First-principles data

formula	symmetry	functional	calculated band gap [eV]
Mg3FeGeO6	No. 5	DFT-HSE06	3.05
Tl3Ta3O10	No. 141	DFT-r2SCAN	0.51